First-principles data

r2SCAN gives Ir3RuO8 (space group Immm) (+1% uniaxial strain along [100]) a longest Ru–neighbour distance in the first coordination sphere of 1.993 Å and an avg. transverse strain εT of -0.329 %.

r2SCAN gives ZrRuSi (space group Pnma, #62) (+1.2% strain applied along the [001] axis) a longest Ru–neighbour distance in the first coordination sphere of 2.526 Å and an avg. transverse strain εT of -0.492 %.

r2SCAN predicts that MoRu6Co (space group Cmm2, #35) (+1.6% strain applied along the [010] axis) has a longest Ru–neighbour distance in the first coordination sphere of 2.769 Å and an avg. transverse strain εT of -0.393 %.

r2SCAN predicts that Ti5Ru6 (space group Immm) (-1% biaxial strain in the (100) plane) has a longest Ru–neighbour distance in the first coordination sphere of 3.035 Å and an out-of-plane strain normal to (100) of 0.987 %.

r2SCAN gives double perovskite LiLa2RuO6 (-2% strain applied along the [100] axis) a longest Ru–neighbour distance in the first coordination sphere of 1.959 Å and an avg. transverse strain εT of 0.772 %.

r2SCAN+D3(BJ) predicts that RuO4 (ruthenium(VIII) oxide) (space group C2/c, #15) (-1.5% strain applied along the [100] axis) has a longest Ru–neighbour distance in the first coordination sphere of 1.689 Å and an avg. transverse strain εT of 0.343 %.

r2SCAN gives YRuIr (space group Imma, #74) a longest Ru–neighbour distance in the first coordination sphere of 2.673 Å.

r2SCAN gives HfZrTiRuN4 (space group P2/m, #10) (biaxially strained by +1.5% in the (001) plane) a longest Ru–neighbour distance in the first coordination sphere of 2.213 Å and an out-of-plane strain normal to (001) of -1.471 %.